Calculated properties

PBE+D3(BJ) predicts that a two-dimensional (2D) nanosheet of MgSn5O6 (Pm) (2 ML) has a m_h* (harmonic average over directions) of 1.718 m_0.
LDA gives Cu2GaBSe4 (I-4) a m_h* (harmonic average over directions) of 0.350 m_0, a VRH shear modulus G of 41.35 GPa, an E_Hill of 107.9 GPa, a second-order elastic constant C11 of 128.6 GPa and a second-order elastic constant C12 of 72.69 GPa.
PBEsol predicts that ordered In0.6Al0.4As (Imm2) has a m_h* (harmonic average over directions) of 0.333 m_0.
PBE+D3(BJ) predicts that a two-dimensional (2D) nanosheet of Sb2SeTe2 (Pm) (1L nanosheet) has a m_h* (harmonic average over directions) of 0.551 m_0.
revTPSS predicts that ZnCdIn4S8 (F-43m) has a m_h* (harmonic average over directions) of 0.953 m_0.
PBE gives CsRbO6Cl2 (R3m) (remark: doubtful) a m_h* (harmonic average over directions) of 4.820 m_0.
r²SCAN+rVV10 gives Be3ZnSTe2Se (Cm) a m_h* (harmonic average over directions) of 0.327 m_0, a VRH shear modulus G of 42.88 GPa, an E_Hill of 106.7 GPa, a max. Γ phonon freq. (computed cell) of 557.1 cm^-1 and a mixing energy relative to Be3ZnSSe3 and Be3ZnSTe3 in the R3m structure of 21.40 meV atom⁻¹.
r2SCAN gives Ag2Ti3TeP6O24 (R3) (remark: doubtful) a m_h* (harmonic average over directions) of 4.277 m_0.
revTPSS predicts that a two-dimensional (2D) nanosheet of Janus SnSSe (P3m1) (4 ML) has a m_h* (harmonic average over directions) of 0.431 m_0.
revPBE+D3(BJ) predicts that La2GaAlO6 (I4/m) has a m_h* (harmonic average over directions) of 1.218 m_0.
LAK predicts that In5P2As3 (Imm2) has a m_h* (harmonic average over directions) of 0.152 m_0.
PBE+D3(BJ) predicts that a sheet of SnPtS4 (P2/m) (1 layer) has a m_h* (harmonic average over directions) of 0.476 m_0.